Formula & Case & Functional & Remark & Result \\
\hline
amorphous In-Ga-Zn oxide (In:Ga:Zn = 4:2:3) & In atom (bonded to 5 O; 2.90 Å from the defect) at interstitial H (charge +1; as a hydroxyl; nearest metals Zn at 2.3 Å, Zn at 2.4 Å, Zn at 2.8 Å, In at 2.9 Å and Zn at 2.9 Å) & r²SCAN & not checked against measurements; a learned potential made the glass; without the cell's charged background, about 0.2 eV higher per unit of positive charge; with the core hole its sign may differ & initial-state In 1s binding energy relative to the average for indium in the defect-free film -0.25 eV; initial-state contribution to the In 1s binding energy shift, referenced to the same atom with no defect present -0.01 eV \\
non-crystalline In–Ga–Zn oxide with [In]:[Ga]:[Zn] = 1:1:2 & In atom (neighbours O at 2.15, 2.20, 2.20, 2.21, 2.22 and 2.54 Å; nearest metal Zn at 3.08 Å), quenched, defect-free, sample ID 6 & r²SCAN & not checked against measurements; a learned potential made the glass & initial-state In 1s binding energy relative to the average for indium in the defect-free film 0.20 eV \\